First-principles data

We ran RPBE ΔSCF on r2SCAN+rVV10 geometries on a surface Ru atom (bonded to O and 9 Ru, and to Ru of the adsorbate; 1.1 Å below the adsorbate-free surface's top heavy atom; one of 2 alike) beside intact adsorbed (benzene)(1,3-cyclohexadiene)ruthenium on Ru(0001)-p(2×2)-O (θ = 1/4, hcp sites) (coverage 0.99 per nm²) (remark: its lab check passed, but had no case like this; partly dissociated, with a bond stretched by over 18%; at best metastable, as a reacted form is lower) and found that its Ru 3d5/2 BE (vs. E_F, one-point calibration to experiment) is 280.05 eV and its ΔBE(Ru 3d5/2) vs. the substrate peak is 0.06 eV.

When a Ru atom (in C5H5Ru; bonded to 5 C, and to O and 2 Pt of the surface) of the adsorbed product of the step RuCp2 → Ru(C5H5)* + C5H5* on Pt(111)-(2×2)-O (θ = 1/4, fcc sites) (coverage 0.94 per nm²) is calculated with r2SCAN ΔSCF on r2SCAN+rVV10 geometries (remark: its lab check passed, but had no case like this; the program warned about the relaxation's electronic state; its calibration, in a metal, may not carry over; the product may have lower forms; less sure for a transition metal in a compound), the Ru 3d5/2 BE (vs. E_F, one-point calibration to experiment) is 280.26 eV.

We ran PBEsol ΔSCF on r2SCAN+rVV10 geometries on a Ru atom (bonded to 5 C, and to 4 Mo of the surface) of intact adsorbed (benzene)(1,3-cyclohexadiene)ruthenium on clean Mo(110) (coverage 0.89 per nm²) (remark: its lab check passed, but had no case like this; partly dissociated, with a bond stretched by over 18%; its calibration, in a metal, may not carry over; less sure for a transition metal in a compound) and found that its Ru 3d5/2 BE (vs. E_F, one-point calibration to experiment) is 279.61 eV.

When a Ru atom (bonded to H and 10 C) of intact adsorbed (benzene)(1,3-cyclohexadiene)ruthenium on dehydrated amorphous SiO2 with strained, exposed Si sites and 1.4 free OH/nm² (coverage 0.69 per nm²) is calculated with HSE06 ΔSCF on r2SCAN+rVV10 geometries (remark: its lab check passed, but had no case like this; one small patch, and a learned potential made the glass; the surface is metastable, as it has a lower form; its calibration, in a metal, may not carry over; less sure for a transition metal in a compound), the binding energy E_b of the ruthenium 3d5/2 level with respect to the vacuum level of the surface without adsorbates (calibrated to one measured line) is 287.89 eV.

When a surface Ru atom (bonded to H, 6 Al and 4 Ru; level with the adsorbate-free surface's top heavy atom) beside intact adsorbed (2,4-dimethylpentadienyl)(ethylcyclopentadienyl)ruthenium on clean (110) surface of RuAl (coverage 1.00 per nm²) is calculated with r2SCAN ΔSCF on r2SCAN+rVV10 geometries (remark: its lab check passed, but had no case like this; partly dissociated, with a bond stretched by over 18%; its calibration, in a metal, may not carry over), the Ru 3d5/2 BE (vs. E_F, one-point calibration to experiment) is 278.46 eV.

When a Ru atom (in O2Ru; bonded to 2 O, and to 3 Si of the surface) of reacted RuO4 (split into ORu (on Si) and 3 × O (on Si)) on (NH2 + H)/Si(100)-(2×1) (one pair per dimer, all NH2 on one side of the row) (coverage 0.85 per nm²) is calculated with HSE06 ΔSCF on r2SCAN+rVV10 geometries (remark: its lab check passed, but had no case like this; its calibration, in a metal, may not carry over; other products may be lower; less sure, as electrons probably drifted into a level that the hole pulls down; less sure for a transition metal in a compound), the binding energy E_b of the ruthenium 3d5/2 level with respect to the vacuum level of the surface without adsorbates (calibrated to one measured line) is 283.70 eV.